Pd2CuZn3 [P4/mmm] by r²SCAN => imaginary part of the interband dielectric function at 0.5 eV 29, imaginary part of the interband dielectric function at 0.75 eV 50, imaginary part of the interband dielectric function at 1 eV 35, imaginary part of the interband dielectric function at 1.25 eV 18, imaginary part of the interband dielectric function at 1.5 eV 13, imaginary part of the interband dielectric function at 2 eV 6.6
Cs1 Mg1 S3 Tm1 [Cmcm] by r²SCAN+rVV10 => average QTAIM atomic volume of Cs 37.4 Å3, average QTAIM atomic volume of Tm 14.5 Å3, average QTAIM atomic volume of Mg 5.8 Å3, average QTAIM atomic volume of S 35.2 Å3
F5 Na1 S1 [Pnma] by r²SCAN => average QTAIM atomic volume of Na 8.3 Å3, average QTAIM atomic volume of S 10.9 Å3, average QTAIM atomic volume of F 15.1 Å3
Mo1 Na1 O5 Si1 [C2/c] by r²SCAN+U => effective density of states in the valence band at room temperature 4.7e+19 per cm³, energy offset ΔE to the next same-spin valence band 0.00 eV, separation of the valence-band edges of the two spin channels 1.82 eV
Br8 Cs2 In3 [C2/m] by r²SCAN+rVV10 => formation enthalpy -1.25 eV per atom
Ca1 Cr2 S4 [Imma] by r²SCAN => Ca-site Vzz -1.34 ×10²¹ V/m², EFG asymmetry parameter η at the Ca site 0.12, magnitude of CQ(Ca) 1.32 MHz, max. NQR freq. (Ca) 0.282 MHz
O6 Pa1 Rb2 Ta1 [P4mm] by r²SCAN => shortest Ta–O bond length 1.82 Å, shortest Pa–O bond length 2.17 Å, shortest Rb–O bond length 2.96 Å
Cu1 Ga1 Ti1 [P63/mmc] by r²SCAN => maximum spin moment within an atomic sphere 0.54 μB
LiHCO3 [P-1] by r²SCAN+rVV10 shifted to the HSE06 gap => principal refractive index at 589 nm (21° from a) 1.40, n(589 nm) at 25° from the b axis 1.55, refractive index n for 589 nm light polarised at 46° to the c axis 1.65
I7 Na3 Th1 [Cm] by r²SCAN+rVV10 => shortest Na–I bond length 3.08 Å, shortest Th–I bond length 3.13 Å
Sc4ZnIn3 [P4/mmm] by r²SCAN => reflectance at a wavelength of 450 nm 52 %, reflectance at a wavelength of 550 nm 51 %, reflectance at a wavelength of 633 nm 54 %, reflectance at a wavelength of 650 nm 54 %
Np2 Pa1 Rb3 Se6 [C2/m] by r²SCAN+rVV10 => cell volume per atom 31.6 A^3/atom
C6H7N3O [C2/c] by r²SCAN+rVV10 => average QTAIM atomic volume of C 9.1 Å3, average QTAIM atomic volume of H 4.6 Å3, average QTAIM atomic volume of O 16.8 Å3, average QTAIM atomic volume of N 14.5 Å3
Fr6At2Br3 [C2/m] by r²SCAN+rVV10 => plasma frequency 0.69 eV, rms band velocity at the Fermi level 2.19 ×10⁵ m/s, bulk resistivity × electron mean free path 315 ×10⁻¹⁶ Ω m², lowest plasma frequency ωp 0.65 eV, Drude plasma energy (maximum over directions) 0.71 eV, resistivity × MFP along the best axis 260 ×10⁻¹⁶ Ω m²
Ag1 O5 Sn1 V1 [C2/c] by r²SCAN => magnitude of CQ(V) 2.55 MHz, max. NQR freq. (V) 0.546 MHz
YSiO2N [Cmcm] by r²SCAN + SOC => valence-band spin splitting Δv 0.00 meV, valence-band spin-splitting coefficient α 0.00 eV Å, CB spin splitting 0.00 meV, spin-splitting strength α in the conduction band 0.00 eV Å